First-principles data

- Ba-W co-doped m-ZrO<sub>2</sub> (P21/c), 3.12 cat% Ba and 3.12 cat% W, stress-free, one quasi-random Zr30BaWO64 cell: LDA (remark: not checked against measurements) shortest cell edge in the pseudocubic setting 5.097 angstrom, intermediate axis length of the pseudocubic unit cell 5.204 angstrom, longest pseudocubic lattice parameter 5.219 angstrom
- vacancy-compensated Al-doped Hf<sub>0.25</sub>Zr<sub>0.75</sub>O<sub>2</sub> (monoclinic, P21/c) with 6.25% Al on cation sites and 1.56% vacancies on O sites, stress-free, one quasi-random Zr23Hf7Al2O63 cell: LDA (remark: not checked against measurements) shortest cell edge in the pseudocubic setting 5.074 angstrom, intermediate axis length of the pseudocubic unit cell 5.130 angstrom, longest pseudocubic lattice parameter 5.235 angstrom
- antipolar o-ZrO<sub>2</sub> (Pbca), clamped to the polar phase's (011) plane at +3% biaxial strain, in its own lowest orientation: LDA (remark: not checked against measurements) shortest cell edge in the pseudocubic setting 4.993 angstrom, intermediate axis length of the pseudocubic unit cell 5.059 angstrom, longest pseudocubic lattice parameter 5.370 angstrom
- antipolar o-HfO<sub>2</sub> (Pbca) with 6.25% of cation sites occupied by La and 6.25% by Nb, clamped to the polar phase's (001) plane at +2% biaxial strain, in its own lowest orientation, one quasi-random Hf28La2Nb2O64 cell: PBEsol (remark: not checked against measurements) shortest cell edge in the pseudocubic setting 4.947 angstrom, intermediate axis length of the pseudocubic unit cell 5.158 angstrom, longest pseudocubic lattice parameter 5.357 angstrom